Computed values

KNiIO6 (P312) (temperature: 300) was studied in Boltzmann equation in PET-OMat, on a structure that the potential relaxed and DFT didn't, where its orientationally averaged κ_ph at T = 300 K from the BTE with MLIP force constants equals 6.72 W/(m K), its lattice thermal conductivity along the most conductive direction at 300 K from the Boltzmann transport equation with a machine-learned potential equals 9.45 W/(m K), its lattice thermal conductivity along the least conductive direction at 300 K (BTE, machine-learned potential) equals 1.26 W/(m K), its κ_ph anisotropy ratio (max/min, 300 K, MLFF + BTE) equals 7.48, its isotopically pure mean κ_L at 300 K (MLIP, BTE) equals 6.79 W/(m K) and its average phonon linewidth as a percentage of frequency at 300 K from a BTE calculation with a machine learning potential (MLP) equals 1.10 %.
Li1 O1 Rb1 (Pnma, No. 62) was studied in perturbation theory for the Raman spectrum (r2SCAN, on optB86b-vdW's modes), where its scattering efficiency S of the strongest band at Raman shifts above 50 cm⁻¹ equals 34.1 10⁻⁹ per cm and steradian, its total Raman scattering efficiency above 50 cm⁻¹ (excluding LO modes) equals 102.9 10⁻⁹ per cm and steradian and its fraction of the total integrated Raman intensity in the strongest peak equals 33 %.